Calculations on rhombohedral TiF (titanium monofluoride) (space group R$\bar{3}$m) (-1% (0001) biaxial strain) with HSE06+D3(BJ) yield a volume per atom of 12.3 Å³ per atom.
Calculations on orthorhombic Rh$_2$W (space group Cmcm) with mBEEF yield a volume per atom of 14.0 Å³ per atom.